Computed values

- BaCu2As2 [P4/nmm], shear strain of +1.2% between the [001] and [100] directions: r2SCAN meta-GGA average distance from each atom to its closest neighbor 2.682 Å, minimum first-shell coordination distance d_min of Cu 2.503 Å, longest Cu bond length in the first coordination shell 2.593 Å
- Be2SiCN4 [I212121]: GGA-PBEsol S-wave velocity of the polycrystalline material 7.442 km/s, Debye temperature ΘD from the average sound velocity 1255 K
- ordered Mg0.5Cd0.5S [R3m], (0001) in-plane biaxial strain of -1.5%: GGA-PBEsol calculated direct band gap 1.802 eV
- Ca2TiO4 [Pbam]: SevenNet-0 (machine-learned potential) lowest zone-centre optic mode frequency (negative when imaginary) -210.1 cm⁻¹
- K3TaTe4 [I-43m]: mBJ electron band mass 1.08 mₑ
- TaIrSi [F-43m]: PET-OMAD-S (machine-learned potential) longitudinal sound velocity vl (polycrystalline) 4.516 km/s, S-wave velocity of the polycrystalline material 2.102 km/s, Debye temperature ΘD from the average sound velocity 273.4 K
- BeCd4S5 [I-4]: N12 electron band mass 0.19 mₑ
- ordered Ag2AuTa0.5Nb0.5S4 [P-4m2], (001) in-plane biaxial strain of -1%: r2SCAN meta-GGA V/N 26.8 Å3/atom